Simulation summary

trigonal Nb5 W4 (P-3m1) was studied in DFT (PBEsol), where its volume equals 16.5 Å³/atom. SbGaS2Se (Cm) was studied in hybrid DFT (HSE06), where its volume equals 30.4 Å³/atom. Within hybrid DFT (HSE06), Ba4Hg2AsP3 (P1) (Cm order with 31% unlike pairs) is found to have a volume of 31.4 Å³/atom. Within DFT (r2SCAN), Mn2AgSnTe4 (I-42m) is found to have a volume of 33.4 Å³/atom.